Computed values

With scalar-relativistic MP2, we obtain for an isolated Zr⁰–Xe⁰ atom pair (lowest-energy electronic solution found, head-on encounter, energy as E_CM) (remark: not checked against measurements) a minimum approach distance at an energy of 1000 eV of 0.709 angstrom and a minimum approach distance at an energy of 3000 eV of 0.505 angstrom.

With scalar-relativistic ωB97M-V, we obtain for an isolated Cr⁰–Rh⁰ atom pair (lowest-energy electronic solution found, head-on encounter, energy as E_CM) (remark: not checked against measurements) a minimum approach distance at an energy of 1 eV of 1.681 angstrom, a minimum approach distance at an energy of 3 eV of 1.587 angstrom, a minimum approach distance at an energy of 10 eV of 1.420 angstrom, a minimum approach distance at an energy of 30 eV of 1.234 angstrom, a minimum approach distance at an energy of 100 eV of 1.010 angstrom and a minimum approach distance at an energy of 300 eV of 0.802 angstrom.

With scalar-relativistic MP2, we obtain for an isolated Cs⁰–Au⁰ atom pair (lowest-energy electronic solution found, head-on encounter, energy as E_CM) (remark: not checked against measurements) a minimum approach distance at an energy of 1 eV of 2.109 angstrom, a minimum approach distance at an energy of 3 eV of 2.002 angstrom, a minimum approach distance at an energy of 10 eV of 1.801 angstrom, a minimum approach distance at an energy of 30 eV of 1.566 angstrom, a minimum approach distance at an energy of 100 eV of 1.287 angstrom and a minimum approach distance at an energy of 300 eV of 1.040 angstrom.

With scalar-relativistic CCSD(T), we obtain for an isolated Be⁰–Na⁰ atom pair (lowest-energy electronic solution found, head-on encounter, energy as E_CM) (remark: not checked against measurements) a minimum approach distance at an energy of 1 eV of 2.043 angstrom, a minimum approach distance at an energy of 3 eV of 1.670 angstrom, a minimum approach distance at an energy of 10 eV of 1.155 angstrom, a minimum approach distance at an energy of 30 eV of 0.831 angstrom, a minimum approach distance at an energy of 100 eV of 0.584 angstrom and a minimum approach distance at an energy of 300 eV of 0.3892 angstrom.